the (001) OSi₂Sr₆ surface (P2₁/c) (outermost layer half a plane of O, subsurface 2 Sr, from the bulk band edges) was studied in r²SCAN, where its electron affinity equals 2.23 eV.
Within r2SCAN+U, Ca4NiO6 (R-3c) is found to have a nearest neighbours (Ni–O) of 1.91 Å and a nearest neighbours (Ca–O) of 2.28 Å.
Within HSE06, Mg on Pt's site in Sr3MgPtO6 (R-3c) (remark: further charges may be stable) is found to have a transition level above valence band (0/-1) of 0.79 eV, a transition level below conduction band (0/-1) of 3.70 eV, a transition level above valence band (-1/-2) of 0.87 eV and a transition level below conduction band (-1/-2) of 3.62 eV.
A Ti substitutional on Ta (Ti_Ta) in trirutile magnesium tantalate was studied in r2SCAN with HSE06 band edges (remark: further charges may be stable), where its unpaired electrons (charge 0) equals 1, its unpaired electrons (charge -1) equals 0.00 and its unpaired electrons (charge -2) equals 1.
Within r2SCAN+U, the (001) surface of Ba3Cr2O8 (C2) (ending in Ba over 3 O) is found to have a filled surface states above valence top of 0.28 eV and a tensile surface stress averaged over directions of 0.6 N/m.
Within r2SCAN+rVV10 with HSE06 band edges, H at an interstitial site (Hᵢ) in Cd₃S₂Se (Fdd2) (at the allowed chemical potentials that minimize its formation energy) (remark: further charges may be stable) is found to have a formation energy with Fermi level in mid gap of 1.25 eV.
Within r2SCAN with HSE06 band edges, an Al substitutional on Be (Al_Be) in AsBe₂Ge₂P₃ (C2) (at the allowed chemical potentials that minimize its formation energy) is found to have a formation energy with Fermi level in mid gap of 0.56 eV.
N on Se's site in TeSe (P1) (site 1a at 0.73 0.77 0.84) was studied in r2SCAN+rVV10 with HSE06 band edges, where its transition level above valence band (+1/0) equals 0.04 eV, its transition level below conduction band (+1/0) equals 0.98 eV, its transition level above valence band (0/-1) equals 0.30 eV and its transition level below conduction band (0/-1) equals 0.72 eV.